Crystal; Symmetry; Case; Theory; Remark; Result
B11 ZrAg; P4/nmm; crystal structure from r2SCAN; r²SCAN+SOC; -; average Fermi velocity 5.47 ×10⁵ m/s
non-crystalline SiO2 with 4.1 surface OH groups per square nanometer; -; "MoO2Cl2 adsorbed on a full inhibitor layer of CF3COOH (bound by CF3COOH + OH* → C2O2F3* + H2O; 3.4 per nm²), 1.45 nm² surface unit cell"; HSE06-D3(BJ)//r²SCAN+rVV10; "not checked against measurements; one patch of a glass that a learned potential made; the slab has a lower form"; adsorption energy for molecular (undissociated) adsorption, negative if favorable -0.42 eV